Calculated properties

CdSiH₆ (space group No. 148) by r²SCAN => E_f 0.2 eV atom⁻¹
MnGa2SbO8 (space group Cmmm) by TM (remark: doubtful: it includes the strain energy of another functional's geometry) => E_f -1.7 eV atom⁻¹
PbNi₉Fe₂ (space group No. 123) by rVV10 => E_f 0.0 eV atom⁻¹
NaKRbP (space group No. 186) by r²SCAN => E_f -0.4 eV atom⁻¹